{"compound": "Ca4Se3(10-11) surface", "space_group": "R-3m, No. 166", "system": "10.6 Å film", "method": "MGGAC", "remark": "doubtful", "density of states within about 0.2 eV of the Fermi level [states/eV per atom]": 0.209}
{"compound": "Ga2SeY2", "space_group": "R-3m, No. 166", "method": "r²SCAN", "density of states within about 0.4 eV of the Fermi level [states/eV per atom]": 0.216}
{"compound": "Pd3Se2(0001) surface", "space_group": "R32, No. 155", "system": "10.4 Å film", "method": "HSE", "work function [eV]": 5.37}
{"compound": "Ca2B2SiO7", "space_group": "P-421m", "system": "(100) surface, 3.5 Å film", "method": "GGA-PBEsol", "surface energy [J/m²]": 1.01}
{"compound": "ScZr12Al3", "space_group": "P4/mmm", "system": "neutral Al-on-Zr antisite (site 2 of 5), 32-atom cell, from the pure elements", "method": "r²SCAN", "formation energy [eV]": -0.56}
{"compound": "Al3As5BGa", "space_group": "R3m, No. 160", "system": "Zn atom occupying a Ga lattice site, 1 in 4", "method": "GGA-PBEsol", "remark": "doubtful: the moment doesn't fit the electron count, so bands are partly filled on this k-mesh", "net spin moment of the cell [μB]": 0.544, "largest spin moment on one atom [μB]": 0.038}
{"compound": "In4NP3", "space_group": "Amm2", "system": "neutral P vacancy (site 2 of 2), 32-atom cell, from the pure elements", "method": "HSE", "remark": "doubtful: it includes the strain energy of another functional's geometry", "formation energy [eV]": 1.69}
{"compound": "TiCuAl", "space_group": "I4mm", "system": "Ag substituting for Cu, 1 in 9", "method": "r²SCAN", "density of states within about 0.4 eV of the Fermi level [states/eV per atom]": 0.646}